Calculated properties

| Crystal | Space group | System | Method | Remark | Result |
|---|---|---|---|---|---|
| CsCuF6 | R-3 | +1.5% biaxial strain in the (10-10) plane | r²SCAN+SOC | - | conduction-band effective mass 4.01 m_e |
| Sn₂SrRb₂S₄ | C2/m, no. 12 | -1% biaxial strain in the (001) plane | GGA-PBEsol | doubtful | hole eff. mass (directional harmonic avg.) 0.490 m_e |
| CoV₃ | Pm3̄n, no. 223 | - | SCAN+rVV10 | doubtful: the average over energy may be far from the value at the Fermi level itself, and can even change the other way | DOS near EF (about ±0.2 eV) 0.625 states/eV per atom |
| GaCo₂Fe | Fm3̄m, no. 225 | at 1.5 GPa | WC | - | DOS near EF (about ±0.2 eV) 0.279 states/eV per atom; mean Fermi velocity ⟨vF⟩ 6.044 10⁵ m/s; degree of spin polarisation around EF 56.53 %; largest on-site spin moment 2.739 μB |